DFT results

ZnPtHf in Cmcm was studied in vdW-DF2, where its density of electronic states g(E) within roughly 0.2 eV on either side of the Fermi level equals 0.455 states/eV per atom. TiNb$_3$CN$_2$ in Immm was studied in optB86b-vdW, where its density of electronic states g(E) within roughly 0.2 eV on either side of the Fermi level equals 0.518 states/eV per atom. Within r2SCAN+SOC, VMoC in Cmmm is found to have a density of electronic states g(E) within roughly 0.2 eV on either side of the Fermi level of 0.699 states/eV per atom. PdFe$_7$ in R-3m was studied in rSCAN, where its density of electronic states g(E) within roughly 0.2 eV on either side of the Fermi level equals 0.479 states/eV per atom, its DOS spin polarization near E$_F$ equals -50.81 % and its largest atomic spin magnetic moment equals 2.979 Bohr magnetons. Within optB88-vdW, Al$_2$Pt$_3$Sr in P6/mmm (at the lattice parameters of LaPt$_3$Al$_2$) is found to have a density of electronic states g(E) within roughly 0.2 eV on either side of the Fermi level of 0.275 states/eV per atom. Li2CuAs in P63/mmc was studied in r2SCAN+SOC, where its density of electronic states g(E) within roughly 0.2 eV on either side of the Fermi level equals 0.071 states/eV per atom. In$_4$NPAs$_2$ in R3m (+2% strain along the [1-100] axis, no transverse cell relaxation) was studied in HISS, where its density of electronic states g(E) within roughly 0.2 eV on either side of the Fermi level equals 0.032 states/eV per atom, its energy difference ΔE with respect to the unstrained lattice equals 3.298 meV/atom and its uniaxial normal stress (compression negative) equals 2.142 GPa. Al$_6$CuAgBa$_2$ in R-3m was studied in OFR2, where its density of electronic states g(E) within roughly 0.2 eV on either side of the Fermi level equals 0.341 states/eV per atom. Within vdW-DF-cx, PdTiHf in P4/nmm is found to have a density of electronic states g(E) within roughly 0.2 eV on either side of the Fermi level of 0.703 states/eV per atom. BiSnPd$_4$ in F-43m was studied in r2SCAN, where its density of electronic states g(E) within roughly 0.2 eV on either side of the Fermi level equals 0.985 states/eV per atom. Within r2SCAN, InYCu in P6$_3$/mmc is found to have a density of electronic states g(E) within roughly 0.2 eV on either side of the Fermi level of 0.544 states/eV per atom, a VRH shear modulus G of 43.86 GPa, a VRH-averaged elastic modulus E of 110.6 GPa, a Hill-averaged Poisson ratio of 0.261, an aggregate compressional wave velocity V$_P$ of 4.442 km s⁻¹ and a transverse sound velocity v$_t$ of the polycrystalline aggregate of 2.528 km s⁻¹. Within vdW-DF2, Ag$_2$CuSc in P4mm is found to have a density of electronic states g(E) within roughly 0.2 eV on either side of the Fermi level of 0.537 states/eV per atom and an average v$_F$ of 4.561 10⁵ m/s. Within r2SCAN, AlCaF$_6$ in Fm-3m (+1.5% [111] uniaxial strain) is found to have a density of electronic states g(E) within roughly 0.2 eV on either side of the Fermi level of 1.402 states/eV per atom, an energy difference ΔE with respect to the unstrained lattice of 0.228 meV/atom and a uniaxial normal stress (compression negative) of 0.300 GPa. Within HSE06, ZrTiY in P3m1 is found to have a density of electronic states g(E) within roughly 0.2 eV on either side of the Fermi level of 1.264 states/eV per atom and an average v$_F$ of 2.627 10⁵ m/s. Within PBEsol, In2GeBi2 in C2/m (on the lattice of In2SnBi2) (remark: doubtful) is found to have a density of electronic states g(E) within roughly 0.2 eV on either side of the Fermi level of 0.383 states/eV per atom. ordered Ti$_{0.5}$Zr$_{0.5}$WN$_2$ in Amm2 was studied in r2SCAN+SOC, where its density of electronic states g(E) within roughly 0.2 eV on either side of the Fermi level equals 0.135 states/eV per atom. Within r2SCAN+SOC, cubic perovskite FeSrO$_3$ (+3% [001] uniaxial strain) is found to have a density of electronic states g(E) within roughly 0.2 eV on either side of the Fermi level of 0.164 states/eV per atom, a largest atomic spin magnetic moment of 3.374 Bohr magnetons and a maximum absolute local orbital moment of 0.011 Bohr magnetons. Experiment gives unstrained FeSrO3 (cubic perovskite, Pm-3m) an ordered moment of 2.7 μB (for Fe, 77 K, stoichiometric, helical order). Within HSE06, Ag$_2$LiGe in Fm-3m is found to have a density of electronic states g(E) within roughly 0.2 eV on either side of the Fermi level of 0.212 states/eV per atom and an average v$_F$ of 12.33 10⁵ m/s. Within rev-vdW-DF2, Ta3S2 in I4/mmm is found to have a density of electronic states g(E) within roughly 0.2 eV on either side of the Fermi level of 0.461 states/eV per atom. Within MS-B86bl, Nb$_4$Ta$_3$ in I4/mmm (under biaxial strain of -1.6% in the (001) plane) is found to have a density of electronic states g(E) within roughly 0.2 eV on either side of the Fermi level of 1.431 states/eV per atom, an energy difference ΔE with respect to the unstrained lattice of 6.231 meV/atom and an average in-plane stress (tensile positive) of -3.900 GPa. Within PBEsol, VRh in P2/m (+2% biaxial strain in the (001) plane, other dimensions held) is found to have a density of electronic states g(E) within roughly 0.2 eV on either side of the Fermi level of 0.784 states/eV per atom, an energy difference ΔE with respect to the unstrained lattice of 18.68 meV/atom and an average in-plane stress (tensile positive) of 10.65 GPa. ordered Hf$_{0.2}$Zr$_{0.8}$ in I4/m was studied in PBEsol, where its density of electronic states g(E) within roughly 0.2 eV on either side of the Fermi level equals 1.449 states/eV per atom, its VRH shear modulus G equals 36.12 GPa, its VRH-averaged elastic modulus E equals 96.55 GPa, its single-crystal elastic constant C11 equals 137.7 GPa, its single-crystal elastic constant C12 equals 73.72 GPa and its single-crystal elastic constant C13 equals 84.56 GPa. Al$_3$CuLa in I4mm was studied in mBEEF, where its density of electronic states g(E) within roughly 0.2 eV on either side of the Fermi level equals 0.261 states/eV per atom. ZnAu$_2$Ba$_2$ in Immm was studied in PBEsol, where its density of electronic states g(E) within roughly 0.2 eV on either side of the Fermi level equals 0.505 states/eV per atom, its VRH shear modulus G equals 14.54 GPa, its VRH-averaged elastic modulus E equals 38.89 GPa, its intraband plasma frequency ω$_p$ (isotropic average) equals 3.345 eV, its bulk resistivity × MFP, directional mean equals 24.32 10⁻¹⁶ Ω m² and its Hill-averaged Poisson ratio equals 0.337.